First-principles data

At the r²SCAN+U level, AlCrO3(AsO4) (P1) shows a net moment of 0.00 μB/atom.
At the DFT (r2SCAN) level, Ti2ReRu3Ge2 (Pn-3m, no. 224) shows a computed band gap of 0.00 eV.
According to DFT (r2SCAN), SrNb2O6 (strontium metaniobate) (Amm2, no. 38) (element: Li) has a mean voltage of filling it with Li of 1.56 V.
According to r²SCAN+U, BaCr2F12 (R-3, no. 148) has a density of 3.59 g/cm³ and an energy above competing phases of -3 meV/atom.